Calculated properties

derived from the RPA on formation and cohesion (on PBEsol's orbitals) predicts that Be2PN3 (Imm2) has a formation energy per N atom by the RPA of -2.12 eV.